Simulation summary

* Hf<sub>4</sub>SiC<sub>2</sub>As (space group P-6m2): rev-vdW-DF2 mean atomic volume 15.5 Å^3/atom
* AgCu<sub>2</sub>AsTe<sub>4</sub> (space group I-42m): PET-OMAD-S (machine-learned potential) mean atomic volume 27.5 Å^3/atom